orthorhombic RbLiPaS3 [#63]; r2SCAN+rVV10; Li–S nearest-neighbor distance 2.39 Å; Pa–S nearest-neighbor distance 2.75 Å; Rb–S nearest-neighbor distance 3.35 Å
rhombohedral Ti3NbS8 [#166]; r2SCAN+rVV10; Ti–S nearest-neighbor distance 2.42 Å; Nb–S nearest-neighbor distance 2.46 Å
tetragonal MgCdS2 [#123]; r²SCAN; Cd–S nearest-neighbor distance 2.67 Å; Mg–S nearest-neighbor distance 2.67 Å
tetragonal ZrPd5Ga2 [#139]; r²SCAN; Pd–Ga nearest-neighbor distance 2.60 Å; dNN(Pd–Pd) 2.85 Å; Zr–Pd nearest-neighbor distance 2.85 Å
monoclinic C15H17O4P [#4]; r2SCAN+rVV10; C–H nearest-neighbor distance 1.08 Å; dNN(C–C) 1.37 Å; C–O nearest-neighbor distance 1.39 Å; P–O nearest-neighbor distance 1.46 Å
Y8Se3S4 [C2/m]; r²SCAN; Y–S nearest-neighbor distance 2.68 Å; Y–Se nearest-neighbor distance 2.80 Å
trigonal CsMgRuCl6 [#149]; r2SCAN+rVV10; Ru–Cl nearest-neighbor distance 2.37 Å; Mg–Cl nearest-neighbor distance 2.49 Å; Cs–Cl nearest-neighbor distance 3.41 Å
Ni2RhPt [I-4m2]; r²SCAN; Ni–Pt nearest-neighbor distance 2.60 Å; Ni–Rh nearest-neighbor distance 2.60 Å
Ba2CrPuO6 [Fm-3m]; r2SCAN+U; Cr–O nearest-neighbor distance 2.01 Å; Pu–O nearest-neighbor distance 2.13 Å; Ba–O nearest-neighbor distance 2.93 Å
triclinic CsTi(SO4)2 [#2]; r2SCAN+U; S–O nearest-neighbor distance 1.45 Å; Ti–O nearest-neighbor distance 2.01 Å; Cs–O nearest-neighbor distance 3.12 Å
orthorhombic Sr3Ga2Si3 [#63]; r²SCAN; dNN(Si–Si) 2.33 Å; Ga–Si nearest-neighbor distance 2.47 Å; Sr–Si nearest-neighbor distance 3.17 Å
orthorhombic CuScGeSe3 [#63]; r²SCAN; Cu–Se nearest-neighbor distance 2.42 Å; Sc–Se nearest-neighbor distance 2.74 Å; Cu–Ge nearest-neighbor distance 2.77 Å
Cs2Y6N2Te7 [C2/m]; r2SCAN+rVV10; Y–N nearest-neighbor distance 2.15 Å; Y–Te nearest-neighbor distance 3.03 Å; Cs–Te nearest-neighbor distance 3.81 Å
cubic Cs2NiCl6 [#225]; r2SCAN+U+rVV10; Ni–Cl nearest-neighbor distance 2.24 Å; Cs–Cl nearest-neighbor distance 3.56 Å
trigonal LaAgP2Se6 [#163]; r2SCAN+rVV10; P–Se nearest-neighbor distance 2.19 Å; Ag–Se nearest-neighbor distance 2.89 Å; La–Se nearest-neighbor distance 3.03 Å
rhombohedral LaCuPBr [#166]; r2SCAN+rVV10; Cu–P nearest-neighbor distance 2.37 Å; La–P nearest-neighbor distance 2.87 Å; La–Br nearest-neighbor distance 3.07 Å
monoclinic SrPt3Ga6 [#11]; r²SCAN; Pt–Ga nearest-neighbor distance 2.45 Å; Sr–Ga nearest-neighbor distance 3.18 Å
rhombohedral La8P3OTe4 [#166]; r2SCAN+rVV10; La–O nearest-neighbor distance 2.81 Å; La–P nearest-neighbor distance 2.93 Å; La–Te nearest-neighbor distance 3.23 Å
orthorhombic Ca3O2(SO4) [#36]; r²SCAN; S–O nearest-neighbor distance 1.48 Å; Ca–O nearest-neighbor distance 2.13 Å
monoclinic LiPaS3 [#12]; r2SCAN+rVV10; Pa–S nearest-neighbor distance 2.63 Å; Li–S nearest-neighbor distance 2.65 Å
orthorhombic NdYbSe3 [#63]; r2SCAN+rVV10; Yb–Se nearest-neighbor distance 2.73 Å; Nd–Se nearest-neighbor distance 2.92 Å
orthorhombic Pu2O(PO4)2 [#20]; r2SCAN+U; P–O nearest-neighbor distance 1.51 Å; Pu–O nearest-neighbor distance 2.07 Å
cubic Ba4CaHf3O12 [#229]; r²SCAN; Hf–O nearest-neighbor distance 2.01 Å; Ca–O nearest-neighbor distance 2.23 Å; Ba–O nearest-neighbor distance 3.00 Å
monoclinic CsSrNbO4 [#11]; r²SCAN; Nb–O nearest-neighbor distance 1.83 Å; Sr–O nearest-neighbor distance 2.46 Å; Cs–O nearest-neighbor distance 2.93 Å